Within WC, Ti3Rh (Fm-3m) (remark: not the ground state) is found to have a net magnetization of 0.44 Bohr magnetons per atom.
SnGeMo2O8 (Imm2) was studied in PBEsol (remark: not the ground state), where its net magnetization equals 0.29 Bohr magnetons per atom.
Within r²SCAN+rVV10, MnFe2ZnN (P4/mmm) (+2% biaxial strain in the (110) plane) is found to have a net magnetization of 1.64 Bohr magnetons per atom.
Within r²SCANh, CoPt3O6 (Cmmm) (at 4 GPa) (remark: not the ground state) is found to have a net magnetization of 0.30 Bohr magnetons per atom.
Within PBEsol, MnFeAl3 (Cmcm) is found to have a net magnetization of 0.33 Bohr magnetons per atom.
MgZrCo4 (F-43m) was studied in r2SCAN, where its net magnetization equals 0.88 Bohr magnetons per atom.
Within HSE06, Cu2MnSiSe4 (I-42m) (-0.8% biaxial strain in the (001) plane) is found to have a net magnetization of 0.62 Bohr magnetons per atom.
La2NiCuC (P4/mmm) (on the lattice of La2NiZnC) was studied in HISS, where its net magnetization equals 0.11 Bohr magnetons per atom.
Within r²SCAN-L, PtNi2 (Cmcm) is found to have a net magnetization of 0.61 Bohr magnetons per atom.
Within MS2, MnAu5 (P-62m) (at 6 GPa) is found to have a net magnetization of 0.73 Bohr magnetons per atom.
Within AM05, VCrPt4 (Pmmm) (+1.5% uniaxial strain along [010]) is found to have a net magnetization of 0.23 Bohr magnetons per atom.
Within r²SCAN+rVV10, Co6In2CN (Fm-3m) is found to have a net magnetization of 0.69 Bohr magnetons per atom.
Within r2SCAN, γ′-Co4N (-3% biaxial strain in the (111) plane) is found to have a net magnetization of 1.34 Bohr magnetons per atom.
MnFe2Co3 (P4/mmm) (+2.4% biaxial strain in the (110) plane) was studied in r2SCAN, where its net magnetization equals 2.34 Bohr magnetons per atom.
Within r2SCAN, CoIrAg (I4mm) (on the lattice of CoNiAg) is found to have a net magnetization of 0.80 Bohr magnetons per atom.
WTi2S5Te (P3m1) was studied in PBEsol, where its net magnetization equals 0.00 Bohr magnetons per atom.